Calculated properties

Q: What does hybrid DFT (HSE06) give for GaAl3As2Bi2 in P3m1?
A: The enthalpy of formation is -0.2 eV per atom.

Task: estimate the SCAN+rVV10 result for monoclinic BiSbSTe2 in P2/m, monoclinic.
Answer: enthalpy of formation -0.2 eV per atom

Task: estimate the DFT (PBEsol) result for rhombohedral Al2B3P4As in R3m, rhombohedral.
Answer: enthalpy of formation -0.2 eV per atom

Q: What does optB86b-vdW give for orthorhombic Ba2PtO4 (barium platinum oxide) in Pbam, orthorhombic?
A: The enthalpy of formation is -2.0 eV per atom.